Calculated properties

IrScFeO6 [P-31c] by r2SCAN+U → electron effective mass in the ab plane 1.1 m_e, effective electron mass in the c direction 0.88 m_e
UPb2SrO8 [Cmmm] by DFT (r2SCAN) → effective electron mass in the c direction 0.45 m_e, conduction-band effective mass along b 0.81 m_e, electron effective mass along a 2.7 m_e